Sr-substituted polar orthorhombic Hf$_{0.75}$Zr$_{0.25}$O$_2$ with Sr on 3.12% of cation sites and 1.56% of the O sites vacant to compensate it, zero stress, single Hf$_{23}$Zr$_8$SrO$_{63}$ SQS, homogeneous polarization switching via Pbcm, O ions crossing the cation planes by r²SCAN (remark: the same calculation in r2SCAN+rVV10 missed its lab check; real films switch at far lower fields) => ideal coercive field from the steepest point of the switching energy profile, forward 18.1 MV/cm, intrinsic E$_c$ from the steepest slope of the path (backward) 18.0 MV/cm